(11-20)-oriented hexagonal AsAuLa surface in P63/mmc, hexagonal, thickness t = 4.4 Å | r2SCAN | WF 3.99 eV
(1 0 0)-oriented tetragonal Br4Cs2I2Tc surface in I4/mmm, tetragonal, thickness t = 7.8 Å | rev-vdW-DF2 | WF 5.46 eV